First-principles data

1. ZnO (space group P42/mnm), +1.6% uniaxial strain along [001]: PET-OMAD-S (machine-learned potential) energy relative to the unstrained cell 1.175 meV/atom, uniaxial stress, positive in tension 1.941 GPa
2. CsCuC2 (space group P42/mmc), +1.5% uniaxial strain along [110]: PET-OMAD-S (machine-learned potential) energy relative to the unstrained cell 0.053 meV/atom, uniaxial stress, positive in tension 0.060 GPa